[HSE06] tetragonal BaSr(O2)2 (space group P4/mmm, no. 123): total magnetic moment per atom = 0.00 μ_B/atom
[r²SCAN] Cu2Cr4TeSe5Cl2 (space group P21): total magnetic moment per atom = 0.86 μ_B/atom
[r²SCAN] hexagonal LuYMn2Co8 (space group P6/mmm, no. 191): total magnetic moment per atom = 1.60 μ_B/atom
[r2SCAN+U] Ni4Nb2O9 (space group C2/c): total magnetic moment per atom = 0.00 μ_B/atom